We ran optB88-vdW//rev-vdW-DF2 on *N2O → *NO + *N on C6H6*-precovered Mo(110), 1.7 C6H6* nm⁻² (surface cell area 1.75 nm²) (remark: the same calculation in rev-vdW-DF2 missed its lab check on clean surfaces' barriers; the barrier may be too high, as the path starts above the reactants' lowest state; the layer rearranges into a higher form than its reference, and a lower one may exist; a lower path, on which other bonds change too, may exist) and found that its activation energy of the reverse reaction from the separately adsorbed products is 2.95 eV and its transition-state energy referenced to the vapour-phase reactant is -2.27 eV.

We ran RPBE//rev-vdW-DF2 on *CH3OH → *CH2OH + *H on CO*-precovered Ru(10-15), 8.9 CO* nm⁻² (surface cell area 1.35 nm²) (remark: the barrier may be too high, as the path starts above the reactants' lowest state; the layer rearranges into a higher form than its reference, and a lower one may exist; the search may have missed a lower arrangement of the layer) and found that its activation energy of the reverse reaction from the separately adsorbed products is 0.28 eV and its transition-state destabilization relative to the clean surface, both energies referenced to the gas (positive = less stable) is 1.01 eV.